Calculated properties

Formula  Symmetry  Functional  Result
monoclinic CuP3O9  Cc, No. 9  HSE06  theoretical least direct gap 2.43 eV
monoclinic Mg3VO4  P2/c, No. 13  r2SCAN+U  elastic constant (C44) 122 GPa; elastic constant (C55) 129 GPa; elastic constant (C66) 128 GPa; elastic constant (C15) -1.6 GPa; elastic constant (C25) 1.8 GPa; elastic constant (C35) 2.1 GPa